Computed values

We ran r²SCAN+rVV10 on AlCl3 adsorbed on AlN(0001) with 3/4 ML F (three F per four top Al atoms) (coverage 1.00 per nm², reacted: split into AlCl2 (on Al and F) and Cl (on Al), 1 Al-Cl bond opened) (remark: not checked against measurements; the slab has an unscreened polarization field; counts from the monomer, though the vapour can be largely dimers; other products may be lower) and found that its reactive adsorption energy from the gas (negative if exothermic) is -3.96 eV.